First-principles data

YInAlN3 in P3m1
functional: PET-MAD-S 1.6+D3(BJ) (machine-learned potential)
shear modulus (VRH average): 105.3 GPa
isotropic Young's modulus in the Voigt–Reuss–Hill (VRH) scheme: 268.9 GPa
elastic tensor component C11: 352.6 GPa
elastic tensor component C12: 153.7 GPa
elastic tensor component C13: 96.98 GPa
elastic tensor component C33: 408.6 GPa